Calculated properties

[r2SCAN+rVV10] InHF (space group C2/m): occupation n_2p per F atom = 5.6, mean energy of the filled fluorine 2p states measured from the Fermi level = -6.35 eV
[r2SCAN meta-GGA] Sc2RhGa2 (space group C2/m): occupation n_4p per Ga atom = 2.5, mean energy of the filled gallium 4p states measured from the Fermi level = -2.47 eV
[r2SCAN meta-GGA] Cs3SrPb2F9 (space group P-3m1): occupation n_2p per F atom = 5.7, mean energy of the filled fluorine 2p states measured from the valence band edge = -3.21 eV
[r2SCAN meta-GGA] Y5AuSe4 (space group I4/m): occupation n_4d per Y atom = 2.2, occupation n_5d per Au atom = 9.5, mean energy of the filled gold 5d states measured from the Fermi level = -5.25 eV, occupation n_4p per Se atom = 4.6, mean energy of the filled selenium 4p states measured from the Fermi level = -4.80 eV
[r2SCAN meta-GGA] Ca2Ag3Sn4 (space group Fmmm): occupation n_4d per Ag atom = 9.8, mean energy of the filled silver 4d states measured from the Fermi level = -5.32 eV, occupation n_5s per Sn atom = 1.7, mean energy of the filled tin 5s states measured from the Fermi level = -7.14 eV, occupation n_5p per Sn atom = 3.0, mean energy of the filled tin 5p states measured from the Fermi level = -2.87 eV
[r2SCAN meta-GGA] SrCa2Ge (space group Cmcm): occupation n_4s per Ge atom = 1.8, mean energy of the filled germanium 4s states measured from the Fermi level = -7.82 eV, occupation n_4p per Ge atom = 4.5, mean energy of the filled germanium 4p states measured from the Fermi level = -1.53 eV
[r2SCAN meta-GGA] MoZnSn4 (space group I4/mcm): occupation n_5p per Sn atom = 2.6, mean energy of the filled tin 5p states measured from the Fermi level = -3.08 eV
[r2SCAN meta-GGA] InSnF5 (space group Immm): occupation n_5p per Sn atom = 0.6, mean energy of the filled tin 5p states measured from the valence band edge = -4.64 eV, occupation n_2p per F atom = 5.6, mean energy of the filled fluorine 2p states measured from the valence band edge = -3.93 eV